Within LDA, Cs substituting for Ba in Ba2IrGaN (P4/mmm) (1 in 12) (remark: doubtful: it includes the strain energy of another functional's geometry) is found to have a ΔE_sub of 1.75 eV.
Co substituting for Rh in Mg3Rh2PdIn3 (P-62m) (1 in 6) was studied in HSE06, where its ΔE_sub equals 1.78 eV.
Ru substituting for Re in ReSTe (I-4m2) (1 in 8) was studied in PET-OMat-S+D3(BJ) (machine-learned potential), where its ΔE_sub equals 0.43 eV.
Within PBEsol, substitutional Te on the Br site in a sheet of Sr2SeBr2 (1-in-14 replacement) is found to have a ΔE_sub of 3.35 eV.
Within vdW-DF3-opt2, substitutional Si on the Ga site (site 2 of 2) in Ga4InTe7 (Pmn21, #31) (1-in-8 replacement) (remark: doubtful: it includes the strain energy of another functional's geometry) is found to have a ΔE_sub of 0.40 eV.
Substitutional P on the S site in Zn2Mg2STe3 (Pm, #6) (1-in-4 replacement) was studied in HSE06, where its ΔE_sub equals 2.82 eV.
Substitutional Ba on the Ca site in Ga3InRh4Ca2 (C222, #21) (1-in-6 replacement) was studied in HSE06, where its ΔE_sub equals 0.65 eV.
Within PBEsol, substitutional Cd on the In site in In2AuBaGe (I4mm, #107) (1-in-10 replacement) (remark: doubtful) is found to have a ΔE_sub of 0.19 eV.
Br substituting for Te in PdTe2 (P-3m1) (1 in 18) was studied in PBEsol, where its ΔE_sub equals 0.06 eV.
Within r2SCAN, Br substituting for O in rutile VO2 (P42/mnm) (1 in 16) (remark: doubtful: the cells may differ in a second way, such as a distortion that only some of them made, so their differences needn't come from the stated change) is found to have a ΔE_sub of 3.42 eV.
Ga substituting for Sn in SnTiO3 (P-1) (1 in 6) was studied in HSE06, where its ΔE_sub equals 0.53 eV.
Within HSE06, substitutional Te on the P site (3-fold site) in Zn2Ag2Sr3P4 (P-3m1, #164) (1-in-12 replacement) is found to have a ΔE_sub of 0.54 eV.